Calculated properties

DFT-LDA gives a sheet of TaSSe (two layers, parallel, Se over a hollow) a DOS near EF (about ±0.2 eV) of 0.803 states/eV per atom.
MS2 gives a two-dimensional structure of HfSTe (2L, θ = 180°, Te atop S) a DOS near EF (about ±0.2 eV) of 0.197 states/eV per atom.